HSE06 on r²SCAN geometries predicts that P63mc AlN containing 3.0×10²¹ cm⁻³ of Ge_Al substitutional defects (6.25% of Al sites) (periodic array of neutral dopants, at the undoped r2SCAN lattice, no spin-orbit coupling) (remark: not checked against measurements; its carriers are neither clearly free nor bound) has a mean energy of the majority-spin Ge p level in the conduction band (above the valence band edge) of 6.47 eV, a bottom of the majority-spin Ge p level in the conduction band (above the valence band edge) of 6.08 eV, a top of the majority-spin Ge p level in the conduction band (above the valence band edge) of 6.58 eV, a filling of the majority-spin Ge p level in the conduction band of 0.0 % and a share on Ge of the majority-spin Ge p level in the conduction band of 28 %.